Calculated properties

LDA predicts that ZrTe2 (zirconium ditelluride) [R-3m] has a lowest zone-centre optic mode frequency (negative when imaginary) of 98.45 cm^-1.
rVV10 predicts that alpha-PtO2 [P-3m1] has a lowest zone-centre optic mode frequency (negative when imaginary) of 483.5 cm^-1.
PET-OMat-S (machine-learned potential) gives Ta2VCo2Mo [C2/m] a cell volume per atom of 14.4 Å³/atom.
In experiments on NbGe2 (CrSi2 type, P6222), the band gap is 0 eV (metallic, no gap). HISS gives NbGe2 (niobium digermanide) [I4/mmm] a computed VBM–CBM gap of 0.00 eV.
r²SCAN gives Ba2TiTaO6 [P4/mmm] (same cell size and shape as Ba2AlTaO6) a mean nearest-neighbour (NN) spacing of 2.151 angstrom and an average Ti-site bond length (6 nearest neighbors) of 2.008 angstrom.
r²SCAN gives MgNiO2 [I41/amd] ((001) plane strained biaxially by +1%) (remark: not the ground state; without LO-TO splitting) a top zone-centre optical mode of 518 cm^-1.
PET-OMAD-S (machine-learned potential) predicts that TiNbGe [P-62m] has an elastic stiffness coefficient c44 of 79.30 GPa, a Poisson's ratio (Voigt–Reuss–Hill average) of 0.298, a longitudinal acoustic velocity (polycrystalline average) of 5.817 km/s, a transverse sound velocity vt of the polycrystalline aggregate of 3.122 km/s and a θD from the mean sound velocity of 410.7 K.
HISS predicts that Y6Co4NiPd [I4/mmm] (+1.2% [100] uniaxial strain) has a computed VBM–CBM gap of 0.00 eV.